Calculated properties

We ran r2SCAN+D3 on SiH<sub>4</sub> (silane) [I-42m] and found that its formation energy from the elements is 0.00 eV per atom.
When Be<sub>6</sub>RuCo [P4/mmm] is calculated with r2SCAN meta-GGA, the formation energy from the elements is -0.17 eV per atom.
We ran DFT (PBE) on Pb<sub>2</sub>CsBr<sub>2</sub>Cl<sub>3</sub> [I4cm] and found that its formation energy from the elements is -1.33 eV per atom.
When HfSc<sub>3</sub> [P6<sub>3</sub>/mmc] is calculated with DFT (PBE), the formation energy from the elements is 0.03 eV per atom.
When MgSiN2 [R-3m] is calculated with r2SCANh, the formation energy from the elements is -1.10 eV per atom.
We ran r2SCAN meta-GGA on Ca2BN2(N3) [P4/mmm] and found that its formation energy from the elements is -0.75 eV per atom.
When NiZn11Ga2 [C2/m] is calculated with r2SCAN meta-GGA, the formation energy from the elements is -0.02 eV per atom.
When Os<sub>3</sub>RuTi<sub>2</sub>Ge<sub>2</sub> [Pn-3m] is calculated with r2SCAN meta-GGA, the formation energy from the elements is -0.51 eV per atom.